Computed values

With r2SCAN+U, we obtain for Li2Zn11Ni9Mn2O24 [P-3m1] a ΔE$_{f}$ of -1.53 eV atom⁻¹.

With r2SCAN+rVV10, we obtain for Hf$_{9}$PdZn$_{3}$Pb [P6$_{3}$/mmc] a ΔE$_{f}$ of -0.11 eV atom⁻¹.

With vdW-DF-cx, we obtain for Rb$_{3}$Rh$_{2}$I$_{9}$ [R-3c] a ΔE$_{f}$ of -0.77 eV atom⁻¹.

With r2SCAN+rVV10, we obtain for K$_{2}$Zn$_{13}$Te$_{14}$ [P-4m2] a ΔE$_{f}$ of -0.59 eV atom⁻¹.